Calculated properties

At the r2SCAN+rVV10 level, an M-phase (P21/c) ZrO<sub>2</sub> (111) film with 5 layers of metal ions and vacuum on both sides (1×2 cell, bare) (remark: not checked against measurements) shows a surface stress f<sub>xx</sub> (x along the 7.33 Å cell edge, tensile > 0) of 4.41 N/m, a diagonal component of the surface stress tensor perpendicular to the 7.33 Å lattice vector (tension taken as positive) of 1.79 N/m and a magnitude of the surface shear stress along the 7.33 Å cell edge of 1.36 N/m.